PET-OMAD-S (machine-learned potential) gives lithium zinc arsenide (LiZnAs) (P63mc) a shear modulus (Hill average) of 33.71 GPa, a Young's modulus (Hill average) of 85.25 GPa, an elastic constant C11 of 111.5 GPa, an elastic constant C12 of 59.73 GPa, an elastic constant C13 of 22.24 GPa and an elastic constant C33 of 115.2 GPa.

SevenNet-0 (machine-learned potential) predicts that TiY2LaO (P4/mmm) has a shear modulus (Hill average) of 22.61 GPa, a Young's modulus (Hill average) of 60.85 GPa, an elastic constant C11 of 95.86 GPa, an elastic constant C12 of 49.26 GPa, an elastic constant C13 of 49.57 GPa and an elastic constant C33 of 104.1 GPa.

PET-OMat-S (machine-learned potential) gives WTiCAs (P-6m2) a shear modulus (Hill average) of 109.2 GPa, a Young's modulus (Hill average) of 277.5 GPa, an elastic constant C11 of 318.0 GPa, an elastic constant C12 of 122.9 GPa, an elastic constant C13 of 151.4 GPa and an elastic constant C33 of 330.8 GPa.

PBEsol predicts that Ti2ScNaO6 (R3) has a shear modulus (Hill average) of 67.21 GPa, a Young's modulus (Hill average) of 175.2 GPa, an elastic constant C11 of 295.1 GPa, an elastic constant C12 of 130.3 GPa, an elastic constant C13 of 78.86 GPa and an elastic constant C33 of 208.0 GPa.

PET-OMat-S (machine-learned potential) gives MoTiCAs (P-6m2) a shear modulus (Hill average) of 109.5 GPa, a Young's modulus (Hill average) of 276.7 GPa, an elastic constant C11 of 312.4 GPa, an elastic constant C12 of 127.7 GPa, an elastic constant C13 of 138.8 GPa and an elastic constant C33 of 322.9 GPa.

MACE-MPA-0 (machine-learned potential) predicts that Hf4CO3 (P4/mmm) has a shear modulus (Hill average) of 88.66 GPa, a Young's modulus (Hill average) of 235.7 GPa, an elastic constant C11 of 414.9 GPa, an elastic constant C12 of 200.3 GPa, an elastic constant C13 of 168.1 GPa and an elastic constant C33 of 250.9 GPa.

PET-OMat-S (machine-learned potential) predicts that BiInSe3 (P21/m) has a shear modulus (Hill average) of 10.96 GPa, a Young's modulus (Hill average) of 29.28 GPa, a highest zone-centre vibration of the computed cell of 189.6 cm⁻¹, a Poisson's ratio (Hill average) of 0.335, a longitudinal speed of sound in a polycrystal of 2.645 km/s and a transverse speed of sound in a polycrystal of 1.317 km/s.

PET-OMat-S (machine-learned potential) predicts that AlCuCo (I4mm) has a shear modulus (Hill average) of 67.74 GPa, a Young's modulus (Hill average) of 177.0 GPa, an elastic constant C11 of 201.7 GPa, an elastic constant C12 of 128.4 GPa, an elastic constant C13 of 133.1 GPa and an elastic constant C33 of 179.6 GPa.

PBEsol gives ordered AlP0.5As0.25Sb0.25 (P-4m2) a shear modulus (Hill average) of 38.69 GPa, a Young's modulus (Hill average) of 98.67 GPa, an elastic constant C11 of 133.8 GPa, an elastic constant C12 of 31.33 GPa and an elastic constant C13 of 55.32 GPa.

PET-MAD-S 1.6+D3(BJ) (machine-learned potential) predicts that ThCdBr6 (C2/m) has a shear modulus (Hill average) of 10.89 GPa, a Young's modulus (Hill average) of 27.06 GPa and a Poisson's ratio (Hill average) of 0.243.

PET-OMAD-S (machine-learned potential) predicts that Sn2PbCdTe4 (P2/m) has a shear modulus (Hill average) of 19.36 GPa, a Young's modulus (Hill average) of 50.57 GPa, a Poisson's ratio (Hill average) of 0.306, a longitudinal speed of sound in a polycrystal of 3.092 km/s, a transverse speed of sound in a polycrystal of 1.635 km/s and an elastic Debye temperature of 174.0 K.

PBEsol predicts that ordered FrTlI0.5Br1.5 (Pm) has a shear modulus (Hill average) of 5.83 GPa, a Young's modulus (Hill average) of 15.54 GPa, a highest zone-centre vibration of the computed cell of 84.92 cm⁻¹, an energy of mixing from FrTlBr2 and FrTlI2 in the R-3m structure of 4.878 meV/atom, a Poisson's ratio (Hill average) of 0.332 and a longitudinal speed of sound in a polycrystal of 1.994 km/s.

rVV10 gives Li2ReBr2Cl4 (P-1) (remark: not the ground state) a shear modulus (Hill average) of 9.81 GPa, a Young's modulus (Hill average) of 25.19 GPa, a highest zone-centre vibration of the computed cell of 309.9 cm⁻¹, a largest spin moment on one atom of 2.009 μB, an energy of mixing from Li2ReCl6 and Li2ReBr6 in the R-3 structure of 3.004 meV/atom and a Poisson's ratio (Hill average) of 0.284.

PBEsol predicts that Fr5CuO2Po (P4/mmm) has a shear modulus (Hill average) of 6.50 GPa, a Young's modulus (Hill average) of 17.53 GPa, an elastic constant C11 of 33.15 GPa, an elastic constant C12 of 9.38 GPa, an elastic constant C13 of 13.53 GPa and an elastic constant C33 of 34.33 GPa.

EAM (force field) predicts that Pt3Ag2Cu (P-3m1) has a shear modulus (Hill average) of 53.64 GPa, a Young's modulus (Hill average) of 146.6 GPa, an elastic constant C11 of 327.6 GPa, an elastic constant C12 of 181.7 GPa, an elastic constant C13 of 128.1 GPa and an elastic constant C33 of 201.1 GPa.

PET-MAD-S 1.6 (machine-learned potential) predicts that Na2KAt3 (P-3m1) has a shear modulus (Hill average) of 5.00 GPa, a Young's modulus (Hill average) of 13.09 GPa, an elastic constant C11 of 17.51 GPa, an elastic constant C12 of 7.17 GPa, an elastic constant C13 of 9.36 GPa and an elastic constant C33 of 16.13 GPa.

PET-OMat-S (machine-learned potential) gives PbCuTi2 (P4/mmm) a shear modulus (Hill average) of 44.96 GPa, a Young's modulus (Hill average) of 117.4 GPa, an elastic constant C11 of 135.2 GPa, an elastic constant C12 of 75.91 GPa, an elastic constant C13 of 83.49 GPa and an elastic constant C33 of 154.8 GPa.

MACE-MPA-0 (machine-learned potential) predicts that SnHgAg2S2Se2 (C2) has a shear modulus (Hill average) of 11.82 GPa, a Young's modulus (Hill average) of 32.52 GPa, a Poisson's ratio (Hill average) of 0.376, a longitudinal speed of sound in a polycrystal of 3.212 km/s, a transverse speed of sound in a polycrystal of 1.432 km/s and an elastic Debye temperature of 159.8 K.

PBEsol gives rhodium diarsenide (RhAs2) (P21/c) a shear modulus (Hill average) of 86.81 GPa, a Young's modulus (Hill average) of 218.9 GPa, a Poisson's ratio (Hill average) of 0.261, a longitudinal speed of sound in a polycrystal of 5.739 km/s and a transverse speed of sound in a polycrystal of 3.264 km/s.

PET-OMAD-S (machine-learned potential) gives platinum silicide (PtSi) (P4/nmm) a shear modulus (Hill average) of 70.12 GPa, a Young's modulus (Hill average) of 187.8 GPa, an elastic constant C11 of 226.3 GPa, an elastic constant C12 of 179.3 GPa, an elastic constant C13 of 143.7 GPa and an elastic constant C33 of 397.4 GPa.

PET-OMAD-S (machine-learned potential) gives copper scandium oxide (CuScO2) (C2/m) a shear modulus (Hill average) of 32.31 GPa, a Young's modulus (Hill average) of 90.13 GPa, a highest zone-centre vibration of the computed cell of 686.5 cm⁻¹, a Poisson's ratio (Hill average) of 0.395, a longitudinal speed of sound in a polycrystal of 6.326 km/s and a transverse speed of sound in a polycrystal of 2.637 km/s.

PET-OMAD-S (machine-learned potential) predicts that PbHgCu2S4 (I-42m) has a shear modulus (Hill average) of 19.75 GPa, a Young's modulus (Hill average) of 53.80 GPa, an elastic constant C11 of 79.79 GPa, an elastic constant C12 of 56.27 GPa, an elastic constant C13 of 57.98 GPa and an elastic constant C33 of 80.05 GPa.

PBEsol gives SnCdAsSb (I212121) a shear modulus (Hill average) of 20.31 GPa, a Young's modulus (Hill average) of 53.37 GPa, a Poisson's ratio (Hill average) of 0.314, a longitudinal speed of sound in a polycrystal of 3.613 km/s, a transverse speed of sound in a polycrystal of 1.883 km/s and an elastic Debye temperature of 199.7 K.

r2SCAN predicts that monoclinic aluminum niobate (C2/m) has a shear modulus (Hill average) of 83.44 GPa, a Young's modulus (Hill average) of 218.9 GPa, a Poisson's ratio (Hill average) of 0.312, a longitudinal speed of sound in a polycrystal of 8.394 km/s and a transverse speed of sound in a polycrystal of 4.388 km/s.

PBEsol predicts that RbO3Cl (P21/m) has a shear modulus (Hill average) of 7.25 GPa, a Young's modulus (Hill average) of 18.52 GPa, a Poisson's ratio (Hill average) of 0.278, a longitudinal speed of sound in a polycrystal of 2.846 km/s and a transverse speed of sound in a polycrystal of 1.578 km/s.

PET-OMAD-S (machine-learned potential) predicts that AlGa4AuSb6 (P3m1) has a shear modulus (Hill average) of 15.32 GPa, a Young's modulus (Hill average) of 41.73 GPa, an elastic constant C11 of 78.27 GPa, an elastic constant C12 of 33.59 GPa, an elastic constant C13 of 36.48 GPa and an elastic constant C33 of 85.26 GPa.

PET-OMat-S (machine-learned potential) predicts that AuIr2ScB2 (Cmmm) has a shear modulus (Hill average) of 85.74 GPa, a Young's modulus (Hill average) of 225.9 GPa, a Poisson's ratio (Hill average) of 0.318, a longitudinal speed of sound in a polycrystal of 4.958 km/s, a transverse speed of sound in a polycrystal of 2.564 km/s and an elastic Debye temperature of 356.7 K.

PBE0+SOC predicts that Ag3NO3S (R3c) has a shear modulus (Hill average) of 11.38 GPa, a Young's modulus (Hill average) of 29.89 GPa, an elastic constant C11 of 44.33 GPa, an elastic constant C12 of 13.45 GPa, an elastic constant C13 of 21.35 GPa and an elastic constant C33 of 38.40 GPa.

PET-OMat-S (machine-learned potential) gives Pd2Co3Fe (P2/m) a shear modulus (Hill average) of 51.50 GPa, a Young's modulus (Hill average) of 138.5 GPa, a Poisson's ratio (Hill average) of 0.345, a longitudinal speed of sound in a polycrystal of 4.731 km/s, a transverse speed of sound in a polycrystal of 2.302 km/s and an elastic Debye temperature of 330.2 K.

r2SCAN gives ruthenium ditelluride (RuTe2) (Pa-3) a shear modulus (Hill average) of 85.40 GPa, a Young's modulus (Hill average) of 207.2 GPa, an elastic constant C11 of 265.6 GPa, an elastic constant C12 of 47.95 GPa and an elastic constant C44 of 72.55 GPa.

PET-OMat-S (machine-learned potential) gives VCu2LiS4 (P-42m) a shear modulus (Hill average) of 10.69 GPa, a Young's modulus (Hill average) of 28.21 GPa, an elastic constant C11 of 84.68 GPa, an elastic constant C12 of 11.30 GPa, an elastic constant C13 of 5.58 GPa and an elastic constant C33 of 37.69 GPa.

MACE-MPA-0 (machine-learned potential) predicts that PtYGe (P63mc) has a shear modulus (Hill average) of 42.09 GPa, a Young's modulus (Hill average) of 111.8 GPa, an elastic constant C11 of 190.6 GPa, an elastic constant C12 of 117.1 GPa, an elastic constant C13 of 74.54 GPa and an elastic constant C33 of 118.1 GPa.